First-principles data

Task: estimate the WC result for SiSn (P6₃mc).
Answer: calculated minimum direct band gap 0.299 eV

Q: What does hybrid DFT (HSE06) give for ZrHf₂TiO₈ (C222)?
A: The calculated minimum direct band gap is 4.500 eV.